First-principles data

| Crystal | Symmetry | Case | Theory | Remark | Result |
|---|---|---|---|---|---|
| Co2Si-type Pd2Sn | - | Pt atom occupying a Sn lattice site (Pt_Sn), site fraction 1/8 | r²SCAN | doubtful: the average over energy may be far from the value at the Fermi level itself, and can even change the other way | density of states within about 0.4 eV of the Fermi level 0.358 states/eV per atom |
| BaMg2P2O8 | P-3 | - | GGA-PBEsol | - | elastic constant C33 102.2 GPa; elastic constant C44 21.41 GPa; Poisson's ratio (Hill average) 0.351; longitudinal speed of sound in a polycrystal 5.755 km/s; transverse speed of sound in a polycrystal 2.756 km/s; elastic Debye temperature 372.0 K |
| Zr4V8W4C7N | Fmm2 | - | GGA-PBEsol | - | density of states within about 0.4 eV of the Fermi level 0.508 states/eV per atom; energy of mixing from ZrV2WN2 and ZrV2WC2 in the Pmma structure 9.082 meV/atom |
| Ba2BiNbO6 | I4/m | neutral Nb-on-Bi antisite, 40-atom cell | r²SCAN | - | mean outward shift of the defect site's first shell of neighbours -0.211 Å; largest shift of a host atom 0.323 Å |
| CoPd2Ni | R3m | (11-20) face, 4.0 Å thick layer | GGA-PBEsol | - | density of states within about 0.2 eV of the Fermi level 1.563 states/eV per atom; spin polarisation near the Fermi level -78.64 %; largest spin moment on one atom 2.108 μB |
| HfZr2Cr2N5 | C2/m | (010) face, 8.9 Å thick layer | HSE | - | work function 2.36 eV |
| Cu2Bi2O2SSe | P4mm | two-dimensional structure, 2L | DFT-LDA | doubtful | work function 6.12 eV |
| AgAl3 | P4/nmm | (100) face, 5.7 Å thick layer | r²SCAN | - | density of states within about 0.2 eV of the Fermi level 0.316 states/eV per atom |
| FeAs4 | C2/m | (001) face, 9.3 Å thick layer | GGA-PBEsol | - | work function 4.83 eV |
| MnC2O6 | R-3 | two-dimensional structure, 2L | rVV10 | - | ionization potential 7.76 eV |
| ZnSb2Te | R3m | Se atom occupying a Te lattice site (Se_Te), site fraction 1/7 | HSE06+D3(BJ) | - | theoretical widest gap near the Fermi level 0.299 eV; theoretical gap between filled and empty levels 0.299 eV |
| ZrNb2MoS8 | Pmm2 | - | HSE06+D3(BJ) | - | volume 18.6 Å³/atom |
| Li2MgSnSe4 | Pc | - | SevenNet-0 (machine-learned potential) | - | bulk modulus 27 GPa |
| rubidium tellurate | I4/mmm | - | MS-B86bl | - | theoretical widest gap near the Fermi level 1.694 eV; theoretical gap between filled and empty levels 1.694 eV |
| Ba5SnS6 | C2/m | neutral Ba self-interstitial (Ba_i), 36-atom supercell | DD-RSH-CAM | - | theoretical widest gap near the Fermi level 1.719 eV; theoretical gap between filled and empty levels 1.719 eV |
| Sc6SiS5 | C2/m | (010) face, 5.5 Å thick layer | GGA-PBEsol | - | work function 2.96 eV |